Computed values

am-InGaZnO4, Zn atom (bonded to 4 O; 4.00 Å from the defect) at an O vacancy (charge 0; the missing O was bonded to 1 In and 2 Ga; nearest metals Ga at 1.9 Å, In at 2.2 Å, Ga at 3.0 Å, In at 3.0 Å and Zn at 3.5 Å)
functional: LAK on r²SCAN geometries
remark: such values missed their lab check; a learned potential made the glass; includes a lasting rearrangement of the glass; the sign means little, as η is near 1
⁶⁷Zn quadrupole coupling constant (C_Q): 30.7 MHz